Computed values

formula  symmetry  method  theoretical largest gap near EF [eV]  theoretical energy of the lowest unoccupied state relative to the highest occupied state [eV]
In3GaO6  R3  HSE06@PBE  2.623  2.623